First-principles data

According to r2SCAN+D3(BJ), Se substituting for S in 2H-WS2 in P63/mmc (1 in 16) has a cell parameter a of 3.175 Å, a unit cell dimension c of 12.47 Å, an average bond length at the dopant site (3 nearest neighbors) of 2.522 Å and a relative change in volume per atom of 0.937 %.
According to BEEF-vdW, NbW8 in #139 (remark: doubtful: it includes the strain energy of another functional's geometry) has a ΔH_f of -0.02 eV atom⁻¹.
At the MACE-MPA-0+D3(BJ) (machine-learned potential) level, a neutral O vacancy (V(O)) (site 5 of 5) in AgSe2O5 in #2 (32-atom supercell, elemental reference states) (remark: doubtful: it relaxed to a cell whose proportions differ from the given one's by over 8%) shows a ΔE_f of 1.59 eV.
According to HSE06 hybrid DFT, Bi at the Ta position (Bi(Ta)) in TaPd in #129 (site fraction 1/16) has an energy of substitution of 1.37 eV.